First-principles data

compound; symmetry; system; functional; remark; transverse orbital magnetoresistance Δρ/ρ at Bλ = 100 T nm (averaged over three axes) [%]; transverse orbital magnetoresistance Δρ/ρ at Bλ = 1000 T nm (averaged over three axes) [%]; longitudinal orbital magnetoresistance Δρ/ρ at Bℓ = 100 T nm, averaged over three axes [%]; longitudinal orbital magnetoresistance Δρ/ρ at Bℓ = 1000 T nm, averaged over three axes [%]
delta′-Al3Li; Pm-3m; r2SCAN structure; LAK + Boltzmann transport with a constant mean free path; not checked against measurements; 0.64; 25; 0.23; 7.4